According to LDA, Cs2AgTlCl4F2 [I4/mmm] (remark: doubtful: it includes the strain energy of another functional's geometry) has a mixing energy relative to Cs2AgTlF6 and Cs2AgTlCl6 in the Fm-3m structure of 31.01 meV/atom.